Calculations on the (109) surface of Nb1 Re4 Ta2 W2 (space group I4/mmm) with r2SCAN meta-GGA yield a work function of 4.77 eV.
Calculations on the (061) surface of B1 Ga1 W1 (space group Cmcm) with r2SCAN meta-GGA yield a surface energy of 1.86 J/m².
Calculations on the (100) surface of Ga1 I1 Se1 (space group I4₁/a) with r2SCAN meta-GGA yield an ionization potential of 6.61 eV.
Calculations on As7 Cu23 Po1 S32 Zn1 (space group P1) with r²SCANh yield a calculated band gap of 0.90 eV.